Calculated properties

Q: What does r2SCAN with independent particles and HSE06's gap, at 589 nm give for Cs2KMoF6 in Fm-3m (gap: HSE06, wavelength: 589, thickness: 500)?
A: The real part of the refractive index at 589 nm (provided the direct gap exceeds the photon energy) is 1.54 and the double refraction at 589 nm (if that is longer than the direct-gap wavelength) is 0.000.

Q: What does r2SCAN+rVV10 with independent particles and HSE06's gap, at 589 nm give for NaHS in P2$_1$/m, monoclinic (gap: HSE06, wavelength: 589, thickness: 500)?
A: The real part of the refractive index at 589 nm (provided the direct gap exceeds the photon energy) is 1.87 and the double refraction at 589 nm (if that is longer than the direct-gap wavelength) is 0.017.

Q: What does PBE with independent particles and HSE06's gap, at 589 nm give for K3PrS3 in R3c (gap: HSE06, wavelength: 589, thickness: 500) (remark: 4f levels left out)?
A: The real part of the refractive index at 589 nm (provided the direct gap exceeds the photon energy) is 2.21 and the double refraction at 589 nm (if that is longer than the direct-gap wavelength) is 0.173.

Q: What does r2SCAN+rVV10 with independent particles and HSE06's gap, at 589 nm give for tetragonal CsPb$_2$Br$_5$ in I4/mcm, tetragonal (gap: HSE06, wavelength: 589, thickness: 500)?
A: The real part of the refractive index at 589 nm (provided the direct gap exceeds the photon energy) is 2.25 and the double refraction at 589 nm (if that is longer than the direct-gap wavelength) is 0.100.

Task: estimate the r2SCAN+D4 with independent particles and HSE06's gap, at 589 nm result for C$_8$H$_6$O$_4$S$_2$ in P$\bar{1}$, triclinic (gap: HSE06, wavelength: 589, thickness: 500).
Answer: real part of the refractive index at 589 nm (provided the direct gap exceeds the photon energy) 2.04 and double refraction at 589 nm (if that is longer than the direct-gap wavelength) 0.709